First-principles data

ZrSi4C3Ge2 (Imm2) / rev-vdW-DF2 / cell volume per atom 14.8 Å³ per atom